α-cristobalite SiO2(101) with 4.9 single silanols per nm², band of the O-H stretch of weakly hydrogen-bonded OH bonded to Si (3 modes per cell) at the reacting site before the step Mg-O-H* + HfCl4 → Mg-O-HfCl3* + HCl (earlier: MgCp2 binds at O-H and loses Cp as CpH, then H2O replaces the grafted group's Cp with OH, releasing CpH), 1.6 nm² cell by r²SCAN+rVV10 (remark: other bonds also changed, which the equation doesn't show) => average interatomic distance in the bonds that stretch 0.970 angstrom, Cartesian harmonic force constant k coupling the two atoms along their bond 46.4 eV/Å², HB length (H...O) 2.34 angstrom
Si(111) with a full monolayer of H in on-top sites, band of the C-C stretch of CH3 bonded to C (mixed with the rock of CH3 bonded to C; the higher in wavenumber of 2 such; 3 modes per cell) at the reacting site after the step Si-H* + Hf(NEtMe)4 → Si-Hf(NEtMe)3* + HNEtMe, 1.2 nm² cell by r²SCAN+rVV10 (remark: the product may have lower forms) => average interatomic distance in the bonds that stretch 1.526 angstrom, Cartesian harmonic force constant k coupling the two atoms along their bond 17.5 eV/Å², proportion of the band due to the named motion 32 %